Calculated properties

At the r2SCAN+rVV10 level, CoCp2 adsorbed on bare cubic TaN(100), distorted (coverage 0.65 per nm², intact) (remark: the program warned about an electronic state; partly dissociated, with a bond stretched by over 18%; the thin slab distorts; the surface is metastable, as it has a lower form) shows a surface deformation energy of 1.00 eV, an adsorbate distortion energy of 4.75 eV, an interaction term of the adsorption energy, with adsorbate and surface in their deformed geometries of -7.85 eV and an adsorption energy contribution from nonlocal vdW correlation of -1.05 eV. According to r2SCAN+rVV10, N₂O on the α-cristobalite SiO₂(101) facet with 4.9 Si–CH₃ moieties per nm² (undissociated, 0.61 molecules/nm²) (remark: at best metastable, as a reacted form is lower in r2SCAN+rVV10) has a surface deformation energy of 0.01 eV, an adsorbate distortion energy of 0.00 eV, an interaction term of the adsorption energy, with adsorbate and surface in their deformed geometries of -0.25 eV, an adsorption energy contribution from nonlocal vdW correlation of -0.15 eV, a change in vibrational zero-point energy (ZPE) due to adsorption of 0.02 eV and a maximum harmonic frequency of the adsorbate of 2342 1/cm. According to r2SCAN+rVV10, ClF₃ on fluorinated α-Al₂O₃(0001) with 15.3 bridging F/nm² (undissociated, 0.73 molecules/nm²) has a surface deformation energy of 0.00 eV, an adsorbate distortion energy of 0.00 eV, an interaction term of the adsorption energy, with adsorbate and surface in their deformed geometries of -0.29 eV, an adsorption energy contribution from nonlocal vdW correlation of -0.18 eV, a change in vibrational zero-point energy (ZPE) due to adsorption of 0.02 eV and a maximum harmonic frequency of the adsorbate of 742 1/cm. According to r2SCAN+rVV10, SiMe3(NMe2) adsorbed on bare Si(100), with buckled dimers (p(2×2)) (undissociated, 0.85 molecules/nm²) has a surface deformation energy of 0.45 eV, an adsorbate distortion energy of 0.45 eV, an interaction term of the adsorption energy, with adsorbate and surface in their deformed geometries of -2.60 eV and an adsorption energy contribution from nonlocal vdW correlation of -0.51 eV. At the r2SCAN+rVV10 level, H₂O on fluorinated monoclinic ZrO₂(1̄11) with 18.0 F/nm² (undissociated, 0.75 molecules/nm²) (remark: the surface is metastable, as it has a lower form; a bond of the surface opens) shows a surface deformation energy of 0.46 eV, an adsorbate distortion energy of 0.03 eV, an interaction term of the adsorption energy, with adsorbate and surface in their deformed geometries of -1.60 eV, an adsorption energy contribution from nonlocal vdW correlation of -0.14 eV, a change in vibrational zero-point energy (ZPE) due to adsorption of 0.12 eV and a maximum harmonic frequency of the adsorbate of 3792 1/cm. According to r2SCAN+rVV10, Hf(NMe2)4 adsorbed on bare bixbyite In2O3(111) (coverage 0.56 per nm², intact) has a surface deformation energy of 0.51 eV, an adsorbate distortion energy of 1.47 eV, an interaction term of the adsorption energy, with adsorbate and surface in their deformed geometries of -5.34 eV and an adsorption energy contribution from nonlocal vdW correlation of -1.06 eV. According to r2SCAN+rVV10, SiCl₄ on chlorinated monoclinic HfO₂(1̄11) with 2.3 terminal and 6.9 bridging Cl per nm² (undissociated, 0.76 molecules/nm²) has a surface deformation energy of 0.00 eV, an adsorbate distortion energy of 0.00 eV, an interaction term of the adsorption energy, with adsorbate and surface in their deformed geometries of -0.36 eV, an adsorption energy contribution from nonlocal vdW correlation of -0.28 eV, a change in vibrational zero-point energy (ZPE) due to adsorption of 0.01 eV and a maximum harmonic frequency of the adsorbate of 617 1/cm. At the r2SCAN+rVV10 level, COS(ads) on clean Ru(0001) (undissociated, 0.99 molecules/nm²) (remark: at best metastable, as a reacted form is lower in r2SCAN+rVV10) shows a surface deformation energy of 0.06 eV, an adsorbate distortion energy of 0.03 eV, an interaction term of the adsorption energy, with adsorbate and surface in their deformed geometries of -0.87 eV, an adsorption energy contribution from nonlocal vdW correlation of -0.29 eV, a change in vibrational zero-point energy (ZPE) due to adsorption of 0.00 eV and a maximum harmonic frequency of the adsorbate of 2058 1/cm. At the r2SCAN+rVV10 level, HCl adsorbed on fluorinated hexagonal La2O3(0001), with 15.0 F per nm² (coverage 0.83 per nm², intact) (remark: one of several forms of this termination; the surface is metastable, as it has a lower form; at best metastable, as a reacted form is lower in r2SCAN+rVV10) shows a surface deformation energy of 0.05 eV, an adsorbate distortion energy of 0.01 eV, an interaction term of the adsorption energy, with adsorbate and surface in their deformed geometries of -0.49 eV, an adsorption energy contribution from nonlocal vdW correlation of -0.11 eV, a change in vibrational zero-point energy (ZPE) due to adsorption of 0.05 eV and a maximum harmonic frequency of the adsorbate of 2678 1/cm. At the r2SCAN+rVV10 level, NO on bare beta-Ga₂O₃(010) (undissociated, 0.73 molecules/nm²) (remark: the surface is metastable, as it has a lower form; a bond of the surface opens) shows a surface deformation energy of 4.15 eV, an adsorbate distortion energy of 2.14 eV, an interaction term of the adsorption energy, with adsorbate and surface in their deformed geometries of -7.21 eV, an adsorption energy contribution from nonlocal vdW correlation of -0.16 eV, a change in vibrational zero-point energy (ZPE) due to adsorption of 0.09 eV and a maximum harmonic frequency of the adsorbate of 1204 1/cm. According to r2SCAN+rVV10, acetic acid adsorbed on bare NiSi(010), in the setting Pnma, whose b is the shortest axis (undissociated, 0.89 molecules/nm²) (remark: the thin slab distorts; the surface is metastable, as it has a lower form; at best metastable, as a reacted form is lower in r2SCAN+rVV10) has a surface deformation energy of 0.29 eV, an adsorbate distortion energy of 3.20 eV, an interaction term of the adsorption energy, with adsorbate and surface in their deformed geometries of -5.44 eV and an adsorption energy contribution from nonlocal vdW correlation of -0.35 eV. According to r2SCAN+rVV10, SiMe3Cl adsorbed on Co(0001), with a full layer of H in fcc hollows (undissociated, 1.19 molecules/nm²) has a surface deformation energy of 0.00 eV, an adsorbate distortion energy of 0.00 eV, an interaction term of the adsorption energy, with adsorbate and surface in their deformed geometries of -0.40 eV and an adsorption energy contribution from nonlocal vdW correlation of -0.33 eV.